Simulation summary

orthorhombic InAlPAs (space group Pmm2, #25), under uniaxial strain of +1% in the [001] direction / DFT-PBEsol (remark: without LO-TO splitting) / top zone-centre optical mode: 397 1/cm
tetragonal TaWO4 (space group P-42_1m, #113), under uniaxial strain of -1.5% in the [100] direction / DFT-PBEsol / density of electronic states g(E) within roughly 0.4 eV on either side of the Fermi level: 0.379 states/eV per atom / strain energy Es: 1.334 meV/atom / uniaxial stress (tension positive): -2.356 GPa